Computed values

An O atom (bonded to 1 In, 1 Ga and 1 Zn; 2.54 Å from the defect) at interstitial H (charge -1; as H on metal; nearest metals Zn at 1.7 Å, In at 1.8 Å, In at 2.8 Å, Ga at 3.3 Å and Zn at 3.5 Å) in amorphous InGaZnO<sub>4</sub> quenched at 3 K/ps was studied in r2SCAN meta-GGA (remark: not checked against measurements; a learned potential made the glass; usually not the lowest form at this charge; without the cell's charged background, about 0.2 eV higher per unit of positive charge; with the core hole its sign may differ), where its O 1s binding energy shift in the initial-state approximation, relative to the O mean in the pristine film equals 0.25 eV and its initial-state ΔBE(O 1s) vs. the same atom without the defect equals -0.05 eV.